Simulation summary

G0W0@r2SCAN (with r2SCAN's spin-orbit coupling added) predicts that BiMgS2Br (C2/m) has a theoretical minimum direct band gap (G0W0+SOC) of 3.01 eV and a theoretical difference between the direct and fundamental band gaps (G0W0+SOC) of 0.04 eV.

G0W0@r2SCAN (with r2SCAN's spin-orbit coupling added) gives anti-Ruddlesden-Popper Ca₄Sb₂O a theoretical minimum direct band gap (G0W0+SOC) of 2.19 eV and a theoretical difference between the direct and fundamental band gaps (G0W0+SOC) of 0.24 eV.

G0W0@r2SCAN (with r2SCAN's spin-orbit coupling added) predicts that Ba5Hf4S13 (I4/mmm) has a theoretical minimum direct band gap (G0W0+SOC) of 2.03 eV and a theoretical difference between the direct and fundamental band gaps (G0W0+SOC) of 0.32 eV.

G0W0@r2SCAN (with r2SCAN's spin-orbit coupling added) predicts that tetragonal Zn₂HgMgS₄ (I-42m) has a theoretical minimum direct band gap (G0W0+SOC) of 3.05 eV and a theoretical difference between the direct and fundamental band gaps (G0W0+SOC) of 0.00 eV.

G0W0@r2SCAN (with r2SCAN's spin-orbit coupling added) predicts that tetragonal K₃TeF₇ (P4/mbm) has a theoretical minimum direct band gap (G0W0+SOC) of 7.05 eV and a theoretical difference between the direct and fundamental band gaps (G0W0+SOC) of 0.22 eV.

G0W0@r2SCAN (with r2SCAN's spin-orbit coupling added) predicts that rhombohedral Bi₃LaTe₆ (R3m) has a theoretical minimum direct band gap (G0W0+SOC) of 0.28 eV and a theoretical difference between the direct and fundamental band gaps (G0W0+SOC) of 0.00 eV.

G0W0@r2SCAN (with r2SCAN's spin-orbit coupling added) predicts that cubic SnPdZr (F-43m) has a theoretical minimum direct band gap (G0W0+SOC) of 1.36 eV and a theoretical difference between the direct and fundamental band gaps (G0W0+SOC) of 0.73 eV.

G0W0@r2SCAN (with r2SCAN's spin-orbit coupling added) predicts that trigonal Zn₂MgP₂ (P-3m1) has a theoretical minimum direct band gap (G0W0+SOC) of 2.22 eV and a theoretical difference between the direct and fundamental band gaps (G0W0+SOC) of 0.84 eV.

G0W0@r2SCAN (with r2SCAN's spin-orbit coupling added) predicts that monoclinic Bi₂Ti₄O₁₁ (bismuth tetratitanate) (C2/m) has a theoretical minimum direct band gap (G0W0+SOC) of 4.23 eV and a theoretical difference between the direct and fundamental band gaps (G0W0+SOC) of 0.43 eV.

G0W0@r2SCAN (with r2SCAN's spin-orbit coupling added) predicts that rhombohedral BeZn₃S₄ (R3m) has a theoretical minimum direct band gap (G0W0+SOC) of 4.22 eV and a theoretical difference between the direct and fundamental band gaps (G0W0+SOC) of 0.00 eV.

G0W0@r2SCAN (with r2SCAN's spin-orbit coupling added) gives monoclinic GaK₃Se₃ (P2₁/c) a theoretical minimum direct band gap (G0W0+SOC) of 4.07 eV and a theoretical difference between the direct and fundamental band gaps (G0W0+SOC) of 0.07 eV.

G0W0@r2SCAN (with r2SCAN's spin-orbit coupling added) gives monoclinic Zn₂Ag₂TeO₆ (C2/m) a theoretical minimum direct band gap (G0W0+SOC) of 2.65 eV and a theoretical difference between the direct and fundamental band gaps (G0W0+SOC) of 0.13 eV.

G0W0@r2SCAN (with r2SCAN's spin-orbit coupling added) gives monoclinic Cd₂Ge₂As₃P (C2) a theoretical minimum direct band gap (G0W0+SOC) of 0.64 eV and a theoretical difference between the direct and fundamental band gaps (G0W0+SOC) of 0.00 eV.

G0W0@r2SCAN gives hexagonal AlScCO (P6₃mc) a theoretical minimum direct band gap (G0W0+SOC) of 3.76 eV and a theoretical difference between the direct and fundamental band gaps (G0W0+SOC) of 1.18 eV.

G0W0@r2SCAN (with r2SCAN's spin-orbit coupling added) predicts that tetragonal SnIn₂ZnAs₄ (I-42m) has a theoretical minimum direct band gap (G0W0+SOC) of 0.36 eV and a theoretical difference between the direct and fundamental band gaps (G0W0+SOC) of 0.00 eV.

G0W0@r2SCAN (with r2SCAN's spin-orbit coupling added) gives tetragonal BaC₄O₄ (barium squarate) (I4/mcm) a theoretical minimum direct band gap (G0W0+SOC) of 5.66 eV and a theoretical difference between the direct and fundamental band gaps (G0W0+SOC) of 0.10 eV.

G0W0@r2SCAN (with r2SCAN's spin-orbit coupling added) gives trigonal CdSe (cadmium selenide) (P3₂21) a theoretical minimum direct band gap (G0W0+SOC) of 1.49 eV and a theoretical difference between the direct and fundamental band gaps (G0W0+SOC) of 0.18 eV.

G0W0@r2SCAN (with r2SCAN's spin-orbit coupling added) gives wolframite-type scandium niobate a theoretical minimum direct band gap (G0W0+SOC) of 5.52 eV and a theoretical difference between the direct and fundamental band gaps (G0W0+SOC) of 0.04 eV.

G0W0@r2SCAN predicts that triclinic NaSc₃H₁₄P₈O₂₄ (P-1) has a theoretical minimum direct band gap (G0W0+SOC) of 9.19 eV and a theoretical difference between the direct and fundamental band gaps (G0W0+SOC) of 0.00 eV.

G0W0@r2SCAN (with r2SCAN's spin-orbit coupling added) gives orthorhombic zirconium(IV) nitride a theoretical minimum direct band gap (G0W0+SOC) of 1.96 eV and a theoretical difference between the direct and fundamental band gaps (G0W0+SOC) of 0.02 eV.

G0W0@r2SCAN (with r2SCAN's spin-orbit coupling added) gives monoclinic WLuN₃ (C2/c) a theoretical minimum direct band gap (G0W0+SOC) of 3.33 eV and a theoretical difference between the direct and fundamental band gaps (G0W0+SOC) of 0.14 eV.

G0W0@r2SCAN (with r2SCAN's spin-orbit coupling added) predicts that tetragonal CdMg₃Te₄ (P-4m2) has a theoretical minimum direct band gap (G0W0+SOC) of 3.14 eV and a theoretical difference between the direct and fundamental band gaps (G0W0+SOC) of 0.00 eV.

G0W0@r2SCAN (with r2SCAN's spin-orbit coupling added) gives triclinic CsGeTaS₅ (P-1) a theoretical minimum direct band gap (G0W0+SOC) of 2.26 eV and a theoretical difference between the direct and fundamental band gaps (G0W0+SOC) of 0.00 eV.

G0W0@r2SCAN (with r2SCAN's spin-orbit coupling added) gives monoclinic TiPb₃O₅ (P2₁) a theoretical minimum direct band gap (G0W0+SOC) of 4.07 eV and a theoretical difference between the direct and fundamental band gaps (G0W0+SOC) of 0.19 eV.